Task: estimate the HSE06 result for Ag2YGaGeO6 (C2).
Answer: computed band gap 2.68 eV

Task: estimate the PBEsol result for CrRh (Pmma).
Answer: minimum optical phonon frequency ω_min at the Γ point (imaginary modes negative) -34.41 1/cm

Task: estimate the PBEsol result for Li3NbO4 (I-42m).
Answer: low-frequency dielectric constant 6.4
As measured, Li3NbO4 (phase not stated) has a static permittivity of 15.8 (ceramic, at microwave frequency, sintered at 930 °C for 2 h).

Q: What does rVV10 give for CuBiSb (I4mm)?
A: The minimum optical phonon frequency ω_min at the Γ point (imaginary modes negative) is 20.76 1/cm.

Q: What does r²SCAN give for Fe7Co2 (P-3m1) (+1.5% biaxial strain in the (0001) plane)?
A: The near-Fermi-level density of states (DOS, window half-width ≈ 0.2 eV) is 0.369 states/eV per atom, the spin polarization near the Fermi level is -32.90 % and the max. atomic spin moment m_s is 2.843 μB.

Q: What does RS-DDH give for Cs2Hg2Br2I3Cl (Pm) (-0.8% uniaxial strain along [001])?
A: The computed direct band gap is 4.056 eV.

Task: estimate the r²SCAN result for Ba3SrIr2O9 (P-3m1).
Answer: near-Fermi-level density of states (DOS, window half-width ≈ 0.4 eV) 0.268 states/eV per atom, spin polarization near the Fermi level -79.45 % and max. atomic spin moment m_s 1.156 μB

Q: What does PBEsol give for Pb5Sn2Te7 (Immm)?
A: The formation energy is -0.35 eV per atom.

Task: estimate the r²SCAN result for WPd2Pt (I4/mmm).
Answer: unit-cell parameter a 3.839 Å, c 8.143 Å, D_calc 16.38 g/cm³, average nearest-neighbor distance ⟨d_NN⟩ 2.714 Å, shortest Pt–X distance (X in the first shell) 2.714 Å and maximum first-shell bond length around platinum 2.798 Å

Q: What does OFR2 give for NbMo2O6 (P42/mnm) (remark: doubtful: it includes the strain energy of another functional's geometry)?
A: The formation energy is -2.21 eV per atom.

Q: What does r²SCAN give for Mn4S3Se (P3m1)?
A: The max. atomic spin moment m_s is 4.466 μB.

Task: estimate the vdW-DF2 result for YOs2GeP (I4mm) (remark: doubtful: it includes the strain energy of another functional's geometry).
Answer: formation energy -0.37 eV per atom

Q: What does LDA give for CAl4Cl6O (R3m)?
A: The electron band mass is 1.26 mₑ.

Q: What does PBEsol give for Sc2Mn4SiGeC2 (Amm2) (+2.25% shear strain between [100] and [001])?
A: The computed band gap is 0.00 eV.

Q: What does HSE06 give for Ti5MoCu4 (P4/mmm)?
A: The computed band gap is 0.00 eV.

Task: estimate the r2SCAN+D3(BJ)-ATM result for MgGeO3 (Pbca) (-2.25% biaxial strain in the (001) plane).
Answer: electron band mass 0.40 mₑ

Q: What does r2SCAN+rVV10 give for Al8Pb (I4/mmm)?
A: The volume is 17.8 Å³/atom.

Q: What does r2SCAN+D3(BJ) give for Li6H2ClF3 (Cm) (remark: doubtful)?
A: The harmonic average of the effective mass of holes over crystal directions is 1.740 mₑ.

Q: What does r2SCAN+D3(BJ) give for ZrWS4 (P2/m)?
A: The D_calc is 5.644 g/cm³, the average nearest-neighbor distance ⟨d_NN⟩ is 2.453 Å, the unit-cell parameter a is 5.850 Å, the lattice constant b is 3.413 Å, the c is 5.943 Å and the lattice angle β of the conventional cell is 90.27 deg.

Task: estimate the mBJ result for zircon-type ScPO4 (+2.4% uniaxial strain along [100], other dimensions held).
Answer: electron band mass 6.51 mₑ

Task: estimate the SCAN+rVV10 result for ScInB2N4 (P4/mmm).
Answer: volume 9.6 Å³/atom

Task: estimate the r²SCAN result for ZrFe6Ge4Si2 (P6/mmm).
Answer: magnetic moment per atom 0.00 μB per atom

Task: estimate the PBEsol result for Nb3Si5C8 (P3m1) (at 8 GPa).
Answer: near-Fermi-level density of states (DOS, window half-width ≈ 0.4 eV) 0.350 states/eV per atom

Q: What does rev-vdW-DF2 give for ScHfSb (P4/nmm)?
A: The near-Fermi-level density of states (DOS, window half-width ≈ 0.2 eV) is 0.844 states/eV per atom.

Task: estimate the LDA result for FeOF (P41212) (remark: not the ground state).
Answer: magnetic moment per atom 1.51 μB per atom

Q: What does MS-B86bl give for Hf4Nb4Mo (I4/mmm)?
A: The near-Fermi-level density of states (DOS, window half-width ≈ 0.2 eV) is 1.458 states/eV per atom.

Task: estimate the optPBE-vdW result for Zr7Ni6 (R-3m).
Answer: formation energy -0.35 eV per atom

Task: estimate the PET-OMAD-S (machine-learned potential) result for WTiSn2Se8 (C2/m).
Answer: bulk modulus K 31 GPa

Q: What does r2SCAN+rVV10 give for C18H16Cl2N4O2S2 (P-1)?
A: The computed direct band gap is 2.696 eV.

Task: estimate the MVS result for SrSc2FeO6 (R-3).
Answer: magnetic moment per atom 0.40 μB per atom

Task: estimate the r²SCAN result for Hg2Ge2As3P (C2) (remark: doubtful).
Answer: volume 24.6 Å³/atom

Task: estimate the r²SCAN result for BaPb3O4 (P-62c).
Answer: computed direct band gap 2.432 eV